DFT results

According to AM05, monoclinic ordered Hf0.5Ti0.5Si [C2] (remark: doubtful: it includes the strain energy of another functional's geometry) has an energy of mixing from TiSi and HfSi in the Cmcm structure of 26.25 meV/atom.